Calculated properties

According to PBEsol, the (11-20) surface of Hf4ZnAlN2 (P-6m2) (8.0 Å film) has a density of states within about 0.2 eV of the Fermi level of 0.620 states/eV per atom.
According to PBEsol, a (111) slab of Ru3 V1 (about 9 Å thick, with iridium in place of the outermost ruthenium) (remark: doubtful) has a density of states within about 0.2 eV of the Fermi level of 1.065 states/eV per atom.
According to BEEF-vdW, an Al4 Co1 Ir1 Ni2(100) slab (No. 107) (t$_{film}$ = 10.0 Å) has a density of states within about 0.2 eV of the Fermi level of 0.511 states/eV per atom.
According to PBEsol, Al1 Ru4 Ta3 (No. 166) has a density of states within about 0.2 eV of the Fermi level of 0.785 states/eV per atom, a shear modulus (Hill average) of 56.81 GPa, a Young's modulus (Hill average) of 159.1 GPa, an elastic constant C11 of 395.9 GPa, an elastic constant C12 of 212.9 GPa and an elastic constant C13 of 192.6 GPa.
According to HSE06, the (110) surface of MgRhNiIn (F-43m) (4.4 Å film) has a density of states within about 0.2 eV of the Fermi level of 0.410 states/eV per atom.
At the r2SCAN level, a (110) film of MgZr2Pt (about 12 Å thick, with Ca for the outermost Mg) shows a density of states within about 0.2 eV of the Fermi level of 0.719 states/eV per atom.
At the PBEsol level, a (101) slab of Mg5 Zr4 (thickness ≈ 8 Å, indexed as {103} in the underlying tetragonal cell, Cd substituted for the outermost Mg) shows a density of states within about 0.2 eV of the Fermi level of 0.885 states/eV per atom.
At the r2SCAN level, a C2 Ta2 V1(11$\bar{2}$0) slab (No. 166) (t$_{film}$ = 7.7 Å) shows a density of states within about 0.2 eV of the Fermi level of 0.649 states/eV per atom.
According to r2SCAN, a Mn1 Ta2(001) slab (No. 139) (t$_{film}$ = 19.3 Å) has a density of states within about 0.2 eV of the Fermi level of 0.578 states/eV per atom.
According to LDA, a Co2 Ga4 Zr3(110) slab (No. 12) (t$_{film}$ = 14.9 Å) has a density of states within about 0.2 eV of the Fermi level of 0.699 states/eV per atom.
According to PBEsol, Cu1 La2 Pd2 (No. 71) has a density of states within about 0.2 eV of the Fermi level of 0.759 states/eV per atom, a shear modulus (Hill average) of 20.37 GPa, a Young's modulus (Hill average) of 56.78 GPa, a Poisson's ratio (Hill average) of 0.394, a longitudinal speed of sound in a polycrystal of 3.676 km/s and a transverse speed of sound in a polycrystal of 1.540 km/s.
According to BEEF-vdW, Ba1 Ge3 Pt1 (No. 107) has a density of states within about 0.2 eV of the Fermi level of 0.363 states/eV per atom.
At the HSE06 level, an Al1 Ba1 Sr1 Zn1(11$\bar{2}$0) slab (No. 160) (t$_{film}$ = 8.9 Å) shows a density of states within about 0.2 eV of the Fermi level of 0.912 states/eV per atom.
At the OFR2 level, Co1 Cu1 Ni1 Ti1 (No. 99) shows a density of states within about 0.2 eV of the Fermi level of 0.374 states/eV per atom, a mean Fermi velocity of 3.124 10⁵ m/s, a spin polarisation near the Fermi level of -11.69 % and a largest spin moment on one atom of 0.763 μB.
According to LDA, a (11$\bar{2}$0) slab of As2 Cr1 La1 (around 8 Å in thickness, indices relative to the ordered structure's axes, outermost La exchanged for Y) has a density of states within about 0.2 eV of the Fermi level of 0.563 states/eV per atom, a spin polarisation near the Fermi level of 3.79 % and a largest spin moment on one atom of 3.960 μB.
At the HSE06 level, Cu3 Pd1 (No. 139) shows a density of states within about 0.2 eV of the Fermi level of 0.223 states/eV per atom and a mean Fermi velocity of 11.43 10⁵ m/s.
According to r2SCAN, a (10-10) film of Hf2Si (about 12 Å thick, with Zr for the outermost Hf) has a density of states within about 0.2 eV of the Fermi level of 0.663 states/eV per atom.
According to r2SCAN, a (100) film of LaRhPdP2 (about 8 Å thick (on the ordered crystal's own axes), with Y for the outermost La) has a density of states within about 0.2 eV of the Fermi level of 0.554 states/eV per atom.
According to HISS, a Co1 Ni4 Pd3(100) slab (No. 139) (t$_{film}$ = 5.5 Å) (remark: doubtful: the cells may be in different spin or electronic states, so their differences needn't come from the stated change) has a density of states within about 0.2 eV of the Fermi level of 0.213 states/eV per atom, a spin polarisation near the Fermi level of -8.30 % and a largest spin moment on one atom of 2.476 μB.
According to HISS, the (110) surface of YZrZn2 (P4/mmm) (4.8 Å film) has a density of states within about 0.2 eV of the Fermi level of 0.919 states/eV per atom.
At the PBEsol level, a Co3 Fe1 Pd2(11$\bar{2}$0) slab (No. 156) (t$_{film}$ = 5.2 Å) shows a density of states within about 0.2 eV of the Fermi level of 0.969 states/eV per atom, a spin polarisation near the Fermi level of -75.71 % and a largest spin moment on one atom of 2.949 μB.
At the r2SCAN+SOC level, an Al1 Nb5(010) slab (No. 65) (t$_{film}$ = 20.4 Å) shows a density of states within about 0.2 eV of the Fermi level of 0.957 states/eV per atom.
At the r2SCAN+D3(BJ)+SOC level, the (111) surface of L12 Pt3In (Pm-3m) (4.6 Å film) (remark: doubtful) shows a density of states within about 0.2 eV of the Fermi level of 0.951 states/eV per atom.
At the r2SCAN level, an Al5 Ni4 Ru1(110) slab (No. 123) (t$_{film}$ = 4.1 Å) shows a density of states within about 0.2 eV of the Fermi level of 0.598 states/eV per atom.
At the r2SCAN level, an Au1 Pd2 V1(11$\bar{2}$0) slab (No. 160) (t$_{film}$ = 4.1 Å) (remark: doubtful) shows a density of states within about 0.2 eV of the Fermi level of 0.944 states/eV per atom.
At the r2SCAN level, Fe1 Ru1 Si1 (No. 63) shows a density of states within about 0.2 eV of the Fermi level of 0.615 states/eV per atom, a spin polarisation near the Fermi level of -50.97 % and a largest spin moment on one atom of 2.530 μB.
At the BEEF-vdW level, a Fe3 Ti2 Zr1(110) slab (No. 123) (t$_{film}$ = 8.4 Å) shows a density of states within about 0.2 eV of the Fermi level of 0.871 states/eV per atom, a spin polarisation near the Fermi level of -35.36 % and a largest spin moment on one atom of 1.435 μB.
According to r2SCAN+rVV10, As1 Cu1 Pd6 (No. 139) has a density of states within about 0.2 eV of the Fermi level of 0.553 states/eV per atom.
At the PBEsol level, a Co2 Cu1 Pt2(110) slab (No. 44) (t$_{film}$ = 4.3 Å) shows a density of states within about 0.2 eV of the Fermi level of 1.019 states/eV per atom, a spin polarisation near the Fermi level of -62.96 % and a largest spin moment on one atom of 1.944 μB.
At the r2SCAN level, a Ga2 Mg4 N1(110) slab (No. 141) (t$_{film}$ = 4.5 Å) (remark: doubtful) shows a density of states within about 0.2 eV of the Fermi level of 0.224 states/eV per atom.
According to PBEsol, MgNiSi (P4/nmm) has a density of states within about 0.2 eV of the Fermi level of 0.511 states/eV per atom.
According to PBEsol, the (101) surface of Sc2Sb (P4/nmm) (3.7 Å film) has a density of states within about 0.2 eV of the Fermi level of 2.267 states/eV per atom.